DFT results

When VTa5N6 (space group No. 8) is calculated with PBEsol, the average distance from the V site to its 6 nearest neighbors is 2.104 Å.